Simulation summary

Formula, Method, Result
"cubic BP(110)/rhombohedral RbIO3(11-20), lattice match 2", r²SCAN+rVV10 with HSE06 band edges, valence band offset (BP relative to RbIO3) 1.56 eV; conduction band offset (BP relative to RbIO3) -0.0771 eV
tetragonal Ba2CaWO6(101)/cuprite Cu2O(111), r²SCAN+rVV10 with HSE06 band edges, valence band offset (Ba2CaWO6 relative to Cu2O) -1.11 eV; conduction band offset (Ba2CaWO6 relative to Cu2O) 1.18 eV